First-principles data

Compound	Symmetry	Theory	Mixing enthalpy with respect to R3m SnGeSeTe and R3m SnGeSTe [meV per atom]
Sn₃Ge₃Se₂STe₃	Cm, monoclinic	DFT (LDA)	2.184